C₁₀H₁₂Cl₄MnN₂ (space group No. 2) was studied in r2SCAN+rVV10 shifted to the HSE06 gap, where its refractive index at 589 nm (at 39° from c) equals 1.60, its refractive index at 589 nm (at 34° from b) equals 1.77 and its refractive index at 589 nm (at 11° from a) equals 1.80.

Within r2SCAN+U shifted to the HSE06 gap, NiO₂₄P₆Sn₂Ti₃ (space group No. 146) is found to have a refractive index at 589 nm (across c) of 1.93 and a refractive index at 589 nm (along c) of 1.96.

FeMn₃O₁₆P₄ (space group No. 8) was studied in r2SCAN+U shifted to the HSE06 gap, where its refractive index at 589 nm (along c) equals 1.87, its refractive index at 589 nm (along b) equals 1.97 and its refractive index at 589 nm (along a) equals 1.99.

beta-lithium ditellurite was studied in r2SCAN shifted to the HSE06 gap, where its refractive index at 589 nm (along a) equals 1.88, its refractive index at 589 nm (along b) equals 2.09 and its refractive index at 589 nm (along c) equals 1.95.

Within r2SCAN+rVV10 shifted to the HSE06 gap, GaI₄K₂Tl (space group No. 10) is found to have a refractive index at 589 nm (perpendicular to the bc plane) of 2.14, a refractive index at 589 nm (along b) of 2.16 and a refractive index at 589 nm (along c) of 2.16.

Br₈Ge₂NaY (space group No. 2) was studied in r2SCAN+rVV10 shifted to the HSE06 gap, where its refractive index at 589 nm (at 46° from a) equals 2.12, its refractive index at 589 nm (at 34° from c) equals 2.23 and its refractive index at 589 nm (at 42° from b) equals 2.26.

AlBaF₆In (space group No. 156) was studied in r2SCAN shifted to the HSE06 gap, where its refractive index at 589 nm (across c) equals 1.74 and its refractive index at 589 nm (along c) equals 1.71.

Bi₂PuRb₃S₆ (space group No. 12) was studied in r2SCAN+rVV10 shifted to the HSE06 gap, where its refractive index at 589 nm (perpendicular to the ab plane) equals 2.29, its refractive index at 589 nm (along a) equals 2.50 and its refractive index at 589 nm (along b) equals 2.50.

Within r2SCAN shifted to the HSE06 gap, O3-NaScO2 (space group R-3m) is found to have a refractive index at 589 nm (across c) of 1.90 and a refractive index at 589 nm (along c) of 1.79.

LaMn₂O₁₂Sr₃W₂ (space group No. 4) was studied in r2SCAN+U shifted to the HSE06 gap, where its refractive index at 589 nm (nearly perpendicular to the bc plane) equals 2.35, its refractive index at 589 nm (along b) equals 2.36 and its refractive index at 589 nm (at 6° from c) equals 2.47.

Within r2SCAN+rVV10 shifted to the HSE06 gap, HgLiS₂Tl (space group No. 12) is found to have a refractive index at 589 nm (at 8° from c) of 2.77, a refractive index at 589 nm (nearly perpendicular to the bc plane) of 3.09 and a refractive index at 589 nm (along b) of 3.23.

Cl₃Er₅O₁₀Se₂ (space group No. 12) was studied in r2SCAN shifted to the HSE06 gap, where its refractive index at 589 nm (at 27° from c) equals 1.87, its refractive index at 589 nm (along b) equals 1.93 and its refractive index at 589 nm (at 28° from a) equals 1.98.

Cs₃Te₁₈Tm₁₁ (space group No. 12) was studied in r2SCAN+rVV10 shifted to the HSE06 gap, where its refractive index at 589 nm (at 40° from c) equals 2.99, its refractive index at 589 nm (at 30° from a) equals 3.12 and its refractive index at 589 nm (along b) equals 3.21.

Within r2SCAN+U shifted to the HSE06 gap, Br₆InRbU (space group No. 163) is found to have a refractive index at 589 nm (across c) of 1.90 and a refractive index at 589 nm (along c) of 1.80.

Within r2SCAN+U+rVV10 shifted to the HSE06 gap, Cr(NH3)2F3 (space group C2/m) is found to have a refractive index at 589 nm (along b) of 1.53, a refractive index at 589 nm (at 20° from c) of 1.56 and a refractive index at 589 nm (at 22° from a) of 1.59.

F₁₃Sb₄Tl (space group No. 82) was studied in r2SCAN shifted to the HSE06 gap, where its refractive index at 589 nm (across c) equals 1.71 and its refractive index at 589 nm (along c) equals 1.74.

Mn₂NiO₈ (space group No. 147) was studied in r2SCAN+U+rVV10 shifted to the HSE06 gap, where its refractive index at 589 nm (across c) equals 2.89 and its refractive index at 589 nm (along c) equals 2.85.

Al₂Br₄I₄Ti (space group No. 12) was studied in r2SCAN+U+rVV10 shifted to the HSE06 gap, where its refractive index at 589 nm (at 45° from a) equals 1.95, its refractive index at 589 nm (along b) equals 1.98 and its refractive index at 589 nm (at 38° from c) equals 2.03.

Bi₃O₂S₃ (space group No. 139) was studied in r2SCAN+rVV10 shifted to the HSE06 gap, where its refractive index at 589 nm (across c) equals 4.46 and its refractive index at 589 nm (along c) equals 3.35.

LiSrTeI (space group R-3m) was studied in r2SCAN+rVV10 shifted to the HSE06 gap, where its refractive index at 589 nm (across c) equals 2.17 and its refractive index at 589 nm (along c) equals 2.16.

Within r2SCAN shifted to the HSE06 gap, NO₃Sr₂Ta (space group No. 71) is found to have a refractive index at 589 nm (along a) of 2.11, a refractive index at 589 nm (along b) of 2.68 and a refractive index at 589 nm (along c) of 2.16.

Cl₂Mn₂O (space group No. 70) was studied in r2SCAN+U shifted to the HSE06 gap, where its refractive index at 589 nm (along a) equals 1.96, its refractive index at 589 nm (along b) equals 1.98 and its refractive index at 589 nm (along c) equals 1.96.

KCd4P3 (space group R-3m) was studied in r2SCAN shifted to the HSE06 gap, where its refractive index at 589 nm (across c) equals 4.11 and its refractive index at 589 nm (along c) equals 4.00.

Within r2SCAN+rVV10 shifted to the HSE06 gap, C₆H₈CaN₂O₈S₂ (space group No. 2) is found to have a refractive index at 589 nm (at 17° from a) of 1.57, a refractive index at 589 nm (at 37° from c) of 1.96 and a refractive index at 589 nm (at 58° from c) of 2.15.